First-principles data

compound; space group; case; method; result
indium tungsten oxide In6WO12; R-3; under biaxial strain of +0.75% in the (11-20) plane; PBEsol; "energy relative to the unstrained cell 0.923 meV/atom; mean in-plane stress, positive in tension 1.829 GPa"
calcium copper oxide Ca4CuO5; I4/m; -; MACE-MPA-0 (machine-learned potential); volume 13.3 Å³/atom
yttrium scandium antimonide Y5ScSb6; C2/m; under biaxial strain of -1.5% in the (001) plane; r2SCAN; volume 28.7 Å³/atom
Sr3Bi2Se4Te2; R-3m; -; DD-RSH-CAM+SOC; theoretical band gap 0.55 eV
Co-Ir compound Co5Ir; P4/mmm; -; OFR2; theoretical band gap 0.00 eV
cadmium mercury zinc sulfide CdHg2Zn2S5; R3m; -; PET-OMAD-S (machine-learned potential); "shear modulus (Hill average) 20.13 GPa; Young's modulus (Hill average) 54.61 GPa; elastic constant C11 86.02 GPa; elastic constant C12 49.04 GPa; elastic constant C13 46.52 GPa; elastic constant C33 118.5 GPa"
magnesium aluminum oxide MgAl10O16; R3m; under uniaxial strain of -1.6% in the [1-100] direction; evGW0@r2SCAN; theoretical smallest direct gap 8.072 eV
TiSn3S6Se2; C2; -; SevenNet-l3i5 (machine-learned potential); volume 24.5 Å³/atom